DFT results

r2SCAN gives NbVZn4 (F-43m) a net moment of 0.12 μB per atom.
r2SCAN+rVV10 predicts that rhombohedral CsRb2Np3S8 (R3m, No. 160) has a net moment of 0.21 μB per atom.
r2SCAN+U predicts that KMnClF2 (P4/mmm) has a net moment of 0.00 μB per atom.
r2SCAN gives Chevrel LiMo6Se8 a net moment of 0.00 μB per atom.
r2SCAN gives Eu2BrClF2 (P4mm) a net moment of 2.33 μB per atom.
r2SCAN+U predicts that La11V4O26 (P-1) has a net moment of 0.02 μB per atom.
r2SCAN+rVV10 predicts that orthorhombic YbAgSe2 (P212121, No. 19) has a net moment of 0.00 μB per atom.
r2SCAN gives cubic V6AuSn (Pm-3, No. 200) a net moment of 0.00 μB per atom.
r2SCAN predicts that triclinic K2Cu(SeO4)2 (P-1, No. 2) has a net moment of 0.08 μB per atom.
r2SCAN predicts that monoclinic Ag2MnCr2S6 (C2/m, No. 12) has a net moment of 0.00 μB per atom.
r2SCAN+U predicts that rhombohedral SrCrTi(PO4)3 (R3c, No. 161) has a net moment of 0.00 μB per atom.
r2SCAN gives tetragonal La2Co3CuAs4 (P-4m2, No. 115) a net moment of 0.00 μB per atom.
r2SCAN predicts that Sc3Zr2In3 (Immm) has a net moment of 0.00 μB per atom.
r2SCAN gives orthorhombic ZrMn2Al10 (Cmcm, No. 63) a net moment of 0.00 μB per atom.
r2SCAN+U predicts that cubic Fr2NaCeF6 (Fm-3m, No. 225) has a net moment of 0.10 μB per atom.
r2SCAN+rVV10 gives monoclinic MnNpSe4 (P2/m, No. 10) a net moment of 1.00 μB per atom.